Simulation summary

H_O (one H on an O site) in amorphous InGaZnO4, site-averaged by HSE06 + transition-state theory with r²SCAN prefactors (remark: a learned potential made the glass; not checked against measurements; in r2SCAN it would probably ionise first at some sites) -> log10 hopping rate [s⁻¹], metal-bound H to OH, lowest-Ea hop, charge state +1, 100 °C -3.5, log10 hopping rate [s⁻¹], metal-bound H to OH, lowest-Ea hop, charge state +1, 250 °C 1.2, log10 hopping rate [s⁻¹], metal-bound H to OH, lowest-Ea hop, charge state +1, 400 °C 3.9
reaction Rh(chd)* → Rh(cyclo[CH2CHCHCHCHCH])* + H* on Rh(111), chd: 1,3-cyclohexadiene by optB88-vdW//rev-vdW-DF2 (remark: the same calculation in rev-vdW-DF2 missed its lab check) -> activation energy (Ea) relative to the adsorbed reactant state 0.63 eV
Be-doped polar orthorhombic ZrO2 (Pca2₁) with Be on 3.12% of cation sites and charge-compensating vacancies on 1.56% of O sites, fully relaxed, one Zr31BeO63 special quasirandom structure (SQS), single-domain, x_1 along the long axis and x_3 along P, with P referenced to fluorite by r²SCAN+rVV10 (remark: not checked against measurements; uncertain, as one strain is very soft) -> piezoelectric charge constant d33 -4.6 pm/V, piezoelectric charge constant d31 -1.5 pm/V, piezoelectric charge constant d32 -3.8 pm/V, piezoelectric charge constant d15 -1.2 pm/V, piezoelectric charge constant d24 8.7 pm/V
V_N near the Si3N4/Al0.25Ga0.75N interface on the polar faces of Al0.25Ga0.75N, interface 2, Al0.25Ga0.75N (000-1) (N face)/amorphous Si3N4, d = 5.3 Å into the Si3N4, site bonded to 3 Si atoms by DFT-HSE06 (remark: one site in one model) -> M_tot (spin) for charge state +2 1 μB, d(Si–Si), shortest across the vacancy in the +2 charge state 3.41 Å, peak single-atom spin from Hirshfeld population analysis, on Si, in the +2 charge state 0.57 μB
Si0.5Ge0.5(100)-(2×1) with H-capped dimers (one H per dimer atom) and adsorbed Cl2, molecular adsorbate, areal density 0.82 nm⁻² by r²SCAN+rVV10 (remark: one random arrangement of the alloy; at best metastable, as a reacted form is lower in r2SCAN+rVV10) -> Q_Bader(adsorbate), net -0.16 e, adsorbate-induced shift of the vacuum level 0.29 eV
amorphous oxide with a metal composition of In:Ga:Zn = 2:2:1, O atom (bonded to 1 In and 2 Ga; 3.73 Å from the defect) at interstitial H (charge -1; as a hydroxyl; nearest metals In at 2.6 Å, Ga at 2.7 Å, In at 2.8 Å, In at 2.9 Å and In at 2.9 Å) by DFT-r2SCAN (remark: such values missed their lab check; a learned potential made the glass; the structure isn't a minimum in HSE06; metals trap two of the electrons, and in HSE06 such forms are almost never as stable as charge +1; includes a lasting rearrangement of the glass) -> ¹⁷O C_Q -2.78 MHz, quadrupole asymmetry parameter η 0.71
aqueous reaction of H3PO4 with NbO(OH)2-NHNbO(OH)2 (a model cluster for the oxidised surface of niobium nitride) that breaks the Nb–N bond, with 3 extra explicit water molecules and 1 M etchant, route where the new group first attaches to the metal by ωB97M-V/C-PCM//B3LYP-D4 (remark: this method missed its lab check; includes the metal's uptake of water; the metal may hold too few waters; forms with a further bridge, which can be much lower, were left out) -> G(INT3) − G(separated reactants) at 25 °C with the bond intact and a new non-water group bound to the metal -111.5 kJ mol⁻¹, fourth transition-state free energy with respect to infinitely separated reactants (niobium–nitrogen bond cleavage, 25 °C) -96.3 kJ mol⁻¹, Gibbs free energy of the product complex relative to the separated reactants at 25 °C -132.2 kJ mol⁻¹
3C-SiC, Be on the Si site (Be_Si), lowest formation energy configuration for each q by DD-r²SCAN (remark: not checked against measurements) -> lowest principal elastic dipole moment at charge -1 and EF = Ev (positive sign: defect expands the lattice) -0.3 eV, intermediate principal value of the elastic dipole tensor (positive = expansive) for charge state -1, Fermi level at the VBM 0.9 eV, most positive principal value of the elastic dipole tensor for charge state -1, Fermi level pinned at the VBM (positive for an expansive defect) 0.9 eV
dissociation step *MoH(CO) → *MoH + *CO on the (110) facet of Mo by harmonic transition-state theory on optB88-vdW//rev-vdW-DF2 (remark: the same calculation in rev-vdW-DF2 missed its lab check on barriers) -> log10 k_fwd (s⁻¹) at 200 °C 7.1, log10 k_fwd (s⁻¹) at 300 °C 8.2, log10 k_fwd (s⁻¹) at 400 °C 8.9, log10 of the site-normalized backward rate constant in s⁻¹ at unit coverages, 300 °C 11.8
a free-standing (100) film of 6 cation layers cut from θ (C2/m) Al2O3, indexed on a 11.8 × 2.9 × 5.6 Å cell, 2×1 cell, with 3 HF taken up on each face per 33 Å² cell by PBEsol on r²SCAN+rVV10 geometries (remark: not checked against measurements; some molecules are loosely bound and turn easily; sensitive to the arrangement of H) -> abs. face-to-face vacuum-level offset 0.00 eV
gas-phase formation of Si2H6 and HN(CH3)2 from SiH3N(CH3)2 and SiH4 by silylation by ωB97X-D3(BJ) -> Si-Si distance (new bond in the first product) 2.33 Å, Si-Si Mayer bond order (new bond in the first product) 0.95, Si Hirshfeld charge (reaction site, first product) 0.20 e, newly formed H–N bond distance in product 2 1.01 Å, Mayer bond order (MBO) of the newly formed H–N bond in the second product 0.98
CH4 on Si-terminated MnP-type RhSi(011), axes b < a < c by optB88-vdW//rev-vdW-DF2 (remark: the same calculation in rev-vdW-DF2 missed its lab check) -> energy of adsorption (negative = exothermic) -0.20 eV
amorphous oxide with a metal composition of In:Ga:Zn = 1:1:2, Zn atom (bonded to 4 O; 2.50 Å from the defect) at interstitial H (charge +1; as a hydroxyl; nearest metals Zn at 2.5 Å, Zn at 2.6 Å, In at 2.7 Å, In at 2.8 Å and Ga at 2.9 Å) by DFT-r2SCAN (remark: not checked against measurements; a learned potential made the glass; includes a lasting rearrangement of the glass; without the cell's charged background, about 0.2 eV higher per unit of positive charge; with the core hole its sign may differ) -> initial-state Zn 1s core-level binding energy shift relative to the Zn average in the defect-free film 0.36 eV, initial-state Zn 1s core-level binding energy shift relative to the same atom in the defect-free structure 0.17 eV
amorphous oxide with a metal composition of In:Ga:Zn = 1:2:1, O atom (bonded to 1 In, 1 Ga and 1 Zn; to 1 In, 1 Ga and 2 Zn without the defect; 2.80 Å from the defect) at interstitial H (charge -1; as H on metal; nearest metals Zn at 1.6 Å, In at 1.9 Å, Ga at 2.8 Å, In at 2.9 Å and In at 2.9 Å) by DFT-r2SCAN (remark: such values missed their lab check; a learned potential made the glass; usually not the lowest form at this charge) -> ¹⁷O C_Q 3.06 MHz, quadrupole asymmetry parameter η 0.48
Al0.75Sc0.25N (wurtzite), Zn content 4.17% and Zr content 4.17% of cation sites, fully relaxed Al32Sc12Zr2Zn2N48 supercell, one special quasi-random structure by r²SCAN+rVV10 (remark: this method missed its lab check) -> εxx^∞ (x ⊥ c) 5.03, εzz^∞ (z ∥ c) 5.28
amorphous SiO2 with 4.1 OH per nm², C atom (in a molecule with no bond to the surface; bonded to H and 2 N; C-N 1.33 Å) of intact adsorbed 1,2,4-triazole, coverage 0.69 per nm² by r²SCAN on r²SCAN+rVV10 geometries (remark: one small patch, and a learned potential made the glass; the surface is metastable, as it has a lower form) -> Q_Bader of C (ground state) 1.06 e, Bader charge of C with the core hole (hole charge included) -0.18 e, gain in QTAIM electron population of the adsorbate due to the core hole (exaggerates the charge transfer) 0.09